{"compound": "indium gallium oxide (amorphous, 1 In per 2 Ga)", "system": "Ga atom (bonded to 4 O; 2.60 Å from the defect) at interstitial H (charge +1; as a hydroxyl; nearest metals Ga at 2.6 Å, Ga at 2.6 Å, Ga at 2.7 Å, Ga at 3.1 Å and In at 3.3 Å)", "method": "r2SCAN", "remark": "such values missed their lab check; a learned potential made the glass; includes a lasting rearrangement of the glass", "⁷¹Ga quadrupolar coupling constant C_Q [MHz]": -28.1, "electric field gradient asymmetry parameter": 0.64}
{"compound": "amorphous In-Ga-Zn oxide (In:Ga:Zn = 2:3:1)", "system": "Ga atom (bonded to 5 O at 1.81 to 2.00 Å), defect-free, quenched sample 3", "method": "HSE06 on r2SCAN geometries", "remark": "such values missed their lab check; a learned potential made the glass", "⁷¹Ga quadrupolar coupling constant C_Q [MHz]": -12.9}
{"compound": "amorphous oxide with a metal composition of In:Ga:Zn = 1:4:1", "system": "Ga atom (bonded to 4 O; 3.30 Å from the defect) at interstitial H (charge +1; as a hydroxyl; nearest metals Ga at 2.4 Å, Zn at 2.5 Å, Ga at 3.1 Å, Ga at 3.2 Å and Ga at 3.3 Å)", "method": "HSE06 on r2SCAN geometries", "remark": "such values missed their lab check; a learned potential made the glass; includes a lasting rearrangement of the glass", "⁷¹Ga quadrupolar coupling constant C_Q [MHz]": 21.1}
{"compound": "gallium zinc oxide (amorphous, 2 Ga per 1 Zn)", "system": "Ga atom (bonded to 4 O at 1.83 to 1.90 Å) (the highest in coupling of 3 such), defect-free quenched configuration #6", "method": "r2SCAN", "remark": "such values missed their lab check; a learned potential made the glass", "⁷¹Ga quadrupolar coupling constant C_Q [MHz]": 13.1, "electric field gradient asymmetry parameter": 0.86}
{"compound": "indium gallium oxide (amorphous, 2 In per 1 Ga)", "system": "Ga atom (bonded to 4 O; 2.54 Å from the defect) at interstitial H (charge -1; as H on metal; nearest metals In at 1.8 Å, In at 2.3 Å, Ga at 2.5 Å, In at 3.2 Å and Ga at 3.5 Å)", "method": "r2SCAN", "remark": "such values missed their lab check; a learned potential made the glass; usually not the lowest form at this charge", "⁷¹Ga quadrupolar coupling constant C_Q [MHz]": 18.8, "electric field gradient asymmetry parameter": 0.10}
{"compound": "amorphous oxide with a metal composition of In:Ga:Zn = 2:1:2", "system": "Ga atom (bonded to 4 O at 1.81 to 1.92 Å), defect-free quenched configuration #5", "method": "HSE06 on r2SCAN geometries", "remark": "such values missed their lab check; a learned potential made the glass; the sign means little, as η is near 1", "⁷¹Ga quadrupolar coupling constant C_Q [MHz]": 20.0}
{"compound": "amorphous In-Ga-Zn oxide (In:Ga:Zn = 1:3:6)", "system": "Ga atom (with a share of the trapped electrons; neighbours O at 1.88, 1.89 and 1.96 Å; nearest metal Ga at 2.39 Å; 1.73 Å from the defect) at an O vacancy with one H 3.7 Å away (charge -1; as H on metal; the missing O was bonded to 1 Ga and 3 Zn; the metals nearest to the vacant site are Ga at 1.3 Å, Ga at 1.7 Å, Zn at 2.3 Å, Zn at 3.3 Å and Zn at 3.4 Å)", "method": "r2SCAN", "remark": "such values missed their lab check; a learned potential made the glass; metals trap two of the electrons, and in HSE06 such forms are almost never as stable as charge +1", "⁷¹Ga quadrupolar coupling constant C_Q [MHz]": -27.2, "electric field gradient asymmetry parameter": 0.35}
{"compound": "gallium zinc oxide (amorphous, 1 Ga per 5 Zn)", "system": "Ga atom (bonded to 4 O at 1.84 to 1.86 Å), defect-free quenched configuration #3", "method": "r2SCAN", "remark": "such values missed their lab check; a learned potential made the glass", "⁷¹Ga quadrupolar coupling constant C_Q [MHz]": 13.6, "electric field gradient asymmetry parameter": 0.88}
{"compound": "amorphous In-Ga-Zn oxide (In:Ga:Zn = 1:2:1)", "system": "Ga atom (bonded to 4 O; 3.66 Å from the defect) at an O vacancy holding one H (charge +1; as H on metal; the missing O was bonded to 2 Ga and 1 Zn; nearest metals Ga at 1.6 Å, Zn at 2.6 Å, Ga at 2.7 Å, Ga at 2.9 Å and Ga at 3.1 Å)", "method": "HSE06 on r2SCAN geometries", "remark": "such values missed their lab check; a learned potential made the glass", "⁷¹Ga quadrupolar coupling constant C_Q [MHz]": -22.0}
{"compound": "gallium zinc oxide (amorphous, 1 Ga per 2 Zn)", "system": "Ga atom (bonded to 4 O at 1.83 to 1.86 Å) (the 2nd highest in coupling of 3 such), defect-free quenched configuration #4", "method": "HSE06 on r2SCAN geometries", "remark": "such values missed their lab check; a learned potential made the glass", "⁷¹Ga quadrupolar coupling constant C_Q [MHz]": 17.0}
{"compound": "Ga2O3 in the amorphous phase", "system": "Ga atom (bonded to 4 O; 3.69 Å from the defect) at interstitial H (charge +1; as a hydroxyl; nearest metals Ga at 2.5 Å, Ga at 2.5 Å, Ga at 2.8 Å, Ga at 2.9 Å and Ga at 3.2 Å)", "method": "HSE06 on r2SCAN geometries", "remark": "such values missed their lab check; a learned potential made the glass; includes a lasting rearrangement of the glass", "⁷¹Ga quadrupolar coupling constant C_Q [MHz]": 19.1}
{"compound": "gallium zinc oxide (amorphous, 1 Ga per 1 Zn)", "system": "Ga atom (bonded to 4 O at 1.79 to 1.93 Å), defect-free quenched configuration #3", "method": "r2SCAN", "remark": "such values missed their lab check; a learned potential made the glass", "⁷¹Ga quadrupolar coupling constant C_Q [MHz]": 24.5, "electric field gradient asymmetry parameter": 0.56}
{"compound": "gallium zinc oxide (amorphous, 5 Ga per 1 Zn)", "system": "Ga atom (bonded to 4 O; 2.58 Å from the defect) at an O vacancy (charge 0; the missing O was bonded to 3 Ga; nearest metals Ga at 1.2 Å, Ga at 1.7 Å, Ga at 2.6 Å, Ga at 3.1 Å and Ga at 3.1 Å)", "method": "r2SCAN", "remark": "such values missed their lab check; a learned potential made the glass; includes a lasting rearrangement of the glass", "⁷¹Ga quadrupolar coupling constant C_Q [MHz]": -25.3, "electric field gradient asymmetry parameter": 0.43}
{"compound": "amorphous oxide with a metal composition of In:Ga:Zn = 2:1:1", "system": "Ga atom (with a share of the trapped electrons; neighbours O at 1.84, 1.87 and 1.88 Å; nearest metal In at 2.64 Å; 1.71 Å from the defect) at an O vacancy with one H 2.3 Å away (charge -1; as H on metal; the missing O was bonded to 1 In and 2 Ga; the metals nearest to the vacant site are Ga at 1.7 Å, In at 1.7 Å, Ga at 2.2 Å, Zn at 3.2 Å and In at 3.2 Å)", "method": "HSE06 on r2SCAN geometries", "remark": "such values missed their lab check; a learned potential made the glass; it may ionize in a larger cell; metals trap two of the electrons, and in HSE06 such forms are almost never as stable as charge +1", "⁷¹Ga quadrupolar coupling constant C_Q [MHz]": 18.3, "electric field gradient asymmetry parameter": 0.51}
{"compound": "amorphous In-Ga oxide (In:Ga = 1:5)", "system": "Ga atom (bonded to 4 O; 3.99 Å from the defect) at an O vacancy holding one H (charge +1; as H on metal; the missing O was bonded to 1 In and 2 Ga; nearest metals Ga at 2.0 Å, In at 2.1 Å, Ga at 3.0 Å, Ga at 3.1 Å and Ga at 3.6 Å)", "method": "LAK on r2SCAN geometries", "remark": "such values missed their lab check; a learned potential made the glass", "⁷¹Ga quadrupolar coupling constant C_Q [MHz]": 22.2}
{"compound": "indium gallium oxide (amorphous, 3 In per 1 Ga)", "system": "Ga atom (bonded to 4 O; 3.52 Å from the defect) at an O vacancy holding two H (charge +2; as one H on metal and a hydroxyl; the missing O was bonded to 2 In and 2 Ga; nearest metals Ga at 1.8 Å, In at 2.4 Å, Ga at 2.4 Å, In at 2.4 Å and Ga at 3.4 Å)", "method": "HSE06 on r2SCAN geometries", "remark": "such values missed their lab check; a learned potential made the glass", "⁷¹Ga quadrupolar coupling constant C_Q [MHz]": 22.6}
{"compound": "amorphous oxide with a metal composition of In:Ga:Zn = 3:2:1", "system": "Ga atom (bonded to 5 O; 3.99 Å from the defect) at interstitial H (charge -1; as a hydroxyl; nearest metals Ga at 2.6 Å, In at 2.7 Å, In at 2.8 Å, In at 3.0 Å and In at 3.4 Å)", "method": "LAK on r2SCAN geometries", "remark": "such values missed their lab check; a learned potential made the glass; it may ionize in a larger cell; metals trap two of the electrons, and in HSE06 such forms are almost never as stable as charge +1", "⁷¹Ga quadrupolar coupling constant C_Q [MHz]": -11.0}